Simulation summary

With LDA+U, we obtain for Cd$_{3}$Ge$_{2}$MgO$_{6}$ (P4mm, No. 99) (remark: doubtful) a density of states within about 0.4 eV of the Fermi level of 0.084 states/eV per atom. With revTPSS, we obtain for NbSiO$_{4}$ (P2, No. 3) a density of states within about 0.4 eV of the Fermi level of 0.323 states/eV per atom. Calculations on NbWSi$_{4}$ (P2$_{1}$/m, No. 11) (+2.4% biaxial strain in the (001) plane) with DFT-PBEsol yield a density of states within about 0.4 eV of the Fermi level of 0.271 states/eV per atom, an energy relative to the unstrained cell of 24.60 meV/atom and a mean in-plane stress, positive in tension of 11.41 GPa. With DFT-PBEsol, we obtain for PdNi$_{6}$Cu$_{2}$Sn$_{3}$ (P$\bar{3}$m1, No. 164) (at 6 GPa) a density of states within about 0.4 eV of the Fermi level of 0.539 states/eV per atom. With DFT (LDA), we obtain for Ta$_{2}$Al$_{3}$C$_{4}$ (P6$_{3}$/mmc, No. 194) (on the lattice of Zr2Al3C4) a density of states within about 0.4 eV of the Fermi level of 0.147 states/eV per atom. With SCAN, we obtain for pyrite-type OsSe$_{2}$ (remark: doubtful) a density of states within about 0.4 eV of the Fermi level of 0.052 states/eV per atom. With AM05, we obtain for Ni$_{5}$Cu$_{3}$In$_{4}$ (P3m1, No. 156) a density of states within about 0.4 eV of the Fermi level of 0.544 states/eV per atom. Calculations on Chevrel-phase LiMo$_{6}$Se$_{8}$ (R$\bar{3}$, No. 148) (+1% uniaxial strain along [1-100]) with GFN1-xTB (tight binding) yield a density of states within about 0.4 eV of the Fermi level of 0.678 states/eV per atom.